formula; system; functional; remark; ⁷¹Ga quadrupole coupling C_Q (eQV_zz/h) [MHz]; quadrupolar asymmetry
a-InGaZnO4 (cooling rate 270 K/ps); "Ga atom (bonded to 4 O; 3.60 Å from the defect) at an O vacancy holding one H (charge -1; as H on metal; the missing O was bonded to 2 In and 2 Ga; nearest metals Ga at 1.8 Å, Ga at 2.3 Å, In at 2.5 Å, Zn at 3.4 Å and In at 3.5 Å)"; r2SCAN; "such values missed their lab check; a learned potential made the glass; the structure isn't a minimum in HSE06; it may ionize in a larger cell; metals trap two of the electrons, and in HSE06 such forms are almost never as stable as charge +1; includes a lasting rearrangement of the glass"; 12.8; 0.70